According to SCAN, LiSbTe2 (P4mm) (remark: doubtful: it includes the strain energy of another functional's geometry) has a formation energy per atom of -0.46 eV per atom.
According to HSE06, Mg6S8Zr (Fm-3m) (remark: doubtful: it includes the strain energy of another functional's geometry) has a formation energy per atom of -1.58 eV per atom.